{"compound": "WFe", "space_group": "Cmmm, No. 65", "method": "r²SCAN", "lowest Γ-point phonon frequency excluding acoustic modes (imaginary reported as negative) [cm-1]": 73.11}
{"compound": "CdY₂Ag", "space_group": "P4/mmm, No. 123", "system": "(001) biaxial strain, ε = +2.4%", "method": "HISS", "lowest Γ-point phonon frequency excluding acoustic modes (imaginary reported as negative) [cm-1]": 66.86}
{"compound": "TiMo₃Si₂C₆", "space_group": "P3m1, No. 156", "system": "uniaxial [0001] strain of -0.75%", "method": "r²SCAN", "lowest Γ-point phonon frequency excluding acoustic modes (imaginary reported as negative) [cm-1]": 50.83}
{"compound": "CaGeF₆", "space_group": "R-3, No. 148", "system": "in the SrGeF₆ lattice", "method": "r²SCAN", "lowest Γ-point phonon frequency excluding acoustic modes (imaginary reported as negative) [cm-1]": 85.65, "one-third of the trace of the high-frequency dielectric tensor": 1.936, "mean long-wavelength refractive index": 1.391, "birefringence (ne − no)": 0.015}
{"compound": "Zr₂Bi", "space_group": "I4/mmm, No. 139", "method": "GGA-PBEsol", "lowest Γ-point phonon frequency excluding acoustic modes (imaginary reported as negative) [cm-1]": 56.91}
{"compound": "LaAgO3", "space_group": "Ama2", "method": "SevenNet-l3i5 (machine-learned potential)", "lowest Γ-point phonon frequency excluding acoustic modes (imaginary reported as negative) [cm-1]": 88.27}
{"compound": "MgCd₃SeTe₃", "space_group": "P3m1, No. 156", "system": "under uniaxial strain of +1.5% in the [11-20] direction, other dimensions fixed", "method": "PET-MAD-S 1.6 (machine-learned potential)", "lowest Γ-point phonon frequency excluding acoustic modes (imaginary reported as negative) [cm-1]": 23.40}
{"compound": "Ag₃TaSSe₃", "space_group": "R3m, No. 160", "method": "GGA-PBEsol", "lowest Γ-point phonon frequency excluding acoustic modes (imaginary reported as negative) [cm-1]": 42.29, "one-third of the trace of the high-frequency dielectric tensor": 5.612, "directionally averaged lattice thermal conductivity κL at room temperature [W/m-K]": 2.995, "300 K lattice thermal conductivity (LTC) transverse to the c axis [W/m-K]": 2.761, "c-axis lattice thermal conductivity at room temperature [W/m-K]": 3.462, "κl,avg (300 K, no isotope scattering) [W/m-K]": 3.015}
{"compound": "carbon diselenide", "space_group": "Pa-3, No. 205", "method": "r2SCAN+D3(BJ)", "lowest Γ-point phonon frequency excluding acoustic modes (imaginary reported as negative) [cm-1]": 25.62}
{"compound": "NbOsP", "space_group": "F-43m, No. 216", "method": "GAM", "lowest Γ-point phonon frequency excluding acoustic modes (imaginary reported as negative) [cm-1]": 233.5}
{"compound": "Zn6SnO8", "space_group": "Fm-3m", "method": "GGA-PBEsol", "lowest Γ-point phonon frequency excluding acoustic modes (imaginary reported as negative) [cm-1]": 59.70, "birefringence (ne − no)": 0.000}
{"compound": "SrCaNiGa", "space_group": "R3m, No. 160", "method": "SevenNet-l3i5 (machine-learned potential)", "lowest Γ-point phonon frequency excluding acoustic modes (imaginary reported as negative) [cm-1]": 78.77}
{"compound": "Ti₆O", "space_group": "P-31m, No. 162", "system": "under uniaxial strain of +2% in the [11-20] direction, other dimensions fixed", "method": "GFN1-xTB (tight binding)", "lowest Γ-point phonon frequency excluding acoustic modes (imaginary reported as negative) [cm-1]": 156.5}
{"compound": "Pb2AlNbO6", "space_group": "Fm-3m", "system": "+2.4% shear strain between [001] and [110]", "method": "GGA-PBEsol", "lowest Γ-point phonon frequency excluding acoustic modes (imaginary reported as negative) [cm-1]": -35.95, "one-third of the trace of the high-frequency dielectric tensor": 6.875, "mean long-wavelength refractive index": 2.622}
{"compound": "PbSn2SSe2", "space_group": "P-3m1", "method": "PET-MAD-S 1.6 (machine-learned potential)", "lowest Γ-point phonon frequency excluding acoustic modes (imaginary reported as negative) [cm-1]": -35.45}
{"compound": "Li₂MgCdBiSb", "space_group": "Pmm2, No. 25", "system": "+3.6% [001]/[100] shear strain", "method": "GGA-PBEsol", "lowest Γ-point phonon frequency excluding acoustic modes (imaginary reported as negative) [cm-1]": 44.76}